Computed values

r²SCAN+rVV10 gives an unsupported 5-cation-layer ZrO2 (111) slab cleaved from the cubic Fm-3m phase (at -1.5% biaxial strain, bare, held to its symmetry) (remark: not checked against measurements; keeps its phase only while its symmetry is held) a mean cation Bader charge in cation layer 1 (counted from the surface, mean of both faces) of 2.69 e, a mean cation Bader charge in cation layer 2 (counted from the surface, mean of both faces) of 2.71 e and a mean cation Bader charge in cation layer 3 (counted from the surface, mean of both faces) of 2.72 e.
r²SCAN+rVV10 predicts that a free-standing (111) film of 5 cation layers cut from monoclinic (P21/c) HfO2 (at -3% biaxial strain, bare) (remark: not checked against measurements) has a mean cation Bader charge in cation layer 1 (counted from the surface, mean of both faces) of 2.62 e, a mean cation Bader charge in cation layer 2 (counted from the surface, mean of both faces) of 2.65 e and a mean cation Bader charge in cation layer 3 (counted from the surface, mean of both faces) of 2.65 e.